First-principles data

FeCo2PtN [P4/mmm], at 12 GPa by MACE-MPA-0 (machine-learned potential) → mean atomic volume 10 Å³/atom
RuCo5Cu2 [P-6m2, #187] by DFT-PBEsol → mean density of states in a window of roughly ±0.2 eV centred on E_F 0.947 states/eV per atom, spin polarization near the Fermi level -39.60 %, max. atomic spin moment m_s 1.618 Bohr magnetons
KLuO2 [P6_3/mmc, #194] by MACE-MPA-0 (machine-learned potential) (remark: without LO-TO splitting) → highest Γ-point phonon frequency 518 cm^-1
HfTi5C4 [P3m1], at 8 GPa by DFT-r2SCAN → mean atomic volume 12 Å³/atom
MoAu4 [C2/m, #12], (010) biaxial strain, ε = +1% by DFT-r2SCAN → mean density of states in a window of roughly ±0.4 eV centred on E_F 0.532 states/eV per atom, max. atomic spin moment m_s 2.200 Bohr magnetons
Ta4Mo [R-3m, #166] by DFT-HSE06 → elastic constant C33 355.0 GPa, elastic constant C44 89.59 GPa, Poisson's ratio (Voigt–Reuss–Hill average) 0.342, polycrystalline longitudinal sound velocity 4.538 km/s, transverse elastic wave velocity in the polycrystal 2.226 km/s, Debye temperature Θ_D from the average sound velocity 286.9 K
Cd4Hf3SnO12 [P-1, #2] by TPSS → median optical transition energy E_med 7.651 eV
Te2Se [R3m, #160], pressurized to 1 GPa by HSE06+D3 → volume change -4.268 %